{"formula": "zinc blende gallium monoarsenide", "case": "Ni substituting for Ga (Ni(Ga)), charge q = 0, 2S = 3, n_def = 1×10²⁰ cm⁻³, T = 300 K, BTE-RTA", "xc": "r2SCAN + T-matrix and Boltzmann transport", "remark": "this method missed its lab check; leaves out scattering by the defect's spin or reorientation", "upper cutoff frequency for 50% of the cumulative phonon thermal conductivity [THz]": 1.7, "phonon mean free path Λ corresponding to a normalized cumulative thermal conductivity of 50% [nm]": 180}
{"formula": "cubic carbon", "sg": "Fd3̄m", "case": "Ar interstitial (Arᵢ), defect charge q = 0, n_def = 1 × 10^20 cm^-3, T = 300 K, RTA solution", "xc": "HSE06 (partly with r2SCAN force constants) + T-matrix and Boltzmann transport", "remark": "the same calculation in r2SCAN missed its lab check; from a small supercell, whose images affect the defect strongly", "upper cutoff frequency for 50% of the cumulative phonon thermal conductivity [THz]": 4.8, "phonon mean free path Λ corresponding to a normalized cumulative thermal conductivity of 50% [nm]": 2400}